Calculated properties

Tl2TiF6 [P-3m1], (11-20) surface, 5.9 Å film
functional: GGA-PBEsol
average nearest-neighbor distance ⟨d_NN⟩: 2.051 angstrom
vertical distance between the film's topmost and bottommost nuclei: 5.080 angstrom
shortest nearest-neighbor distance: 1.820 angstrom

CdHgZnSe3(11-20) surface [P3m1, trigonal], film thickness 8.6 Å
functional: GGA-PBE
average nearest-neighbor distance ⟨d_NN⟩: 2.541 angstrom
vertical distance between the film's topmost and bottommost nuclei: 7.116 angstrom
shortest nearest-neighbor distance: 2.435 angstrom

NbAs2 (niobium diarsenide) [C2/m, monoclinic], (100)-oriented surface, film thickness 12.1 Å
functional: DFT-LDA
average nearest-neighbor distance ⟨d_NN⟩: 2.591 angstrom
vertical distance between the film's topmost and bottommost nuclei: 10.40 angstrom
shortest nearest-neighbor distance: 2.513 angstrom

ScAl2N3(0001) surface [P-3m1, trigonal], film thickness 12.7 Å
functional: GGA-PBE
average nearest-neighbor distance ⟨d_NN⟩: 2.006 angstrom
vertical distance between the film's topmost and bottommost nuclei: 10.24 angstrom
shortest nearest-neighbor distance: 1.986 angstrom

zinc-blende ZnS [F-43m], (110) surface, 15.4 Å film
functional: r²SCAN
average nearest-neighbor distance ⟨d_NN⟩: 2.299 angstrom
vertical distance between the film's topmost and bottommost nuclei: 13.59 angstrom
shortest nearest-neighbor distance: 2.251 angstrom

PdSeS [P21/c], (001) surface, 11.4 Å film
functional: GGA-PBEsol
average nearest-neighbor distance ⟨d_NN⟩: 2.272 angstrom
vertical distance between the film's topmost and bottommost nuclei: 9.780 angstrom
shortest nearest-neighbor distance: 2.071 angstrom

Pt2GeCO2(010) surface [Pc, monoclinic], film thickness 5.4 Å
functional: GGA-PBEsol
average nearest-neighbor distance ⟨d_NN⟩: 1.676 angstrom
vertical distance between the film's topmost and bottommost nuclei: 6.220 angstrom
shortest nearest-neighbor distance: 1.187 angstrom

Ni3Al4(001) surface [C2/m, monoclinic], film thickness 4.5 Å
functional: GGA-PBEsol
average nearest-neighbor distance ⟨d_NN⟩: 2.375 angstrom
vertical distance between the film's topmost and bottommost nuclei: 2.849 angstrom
shortest nearest-neighbor distance: 2.366 angstrom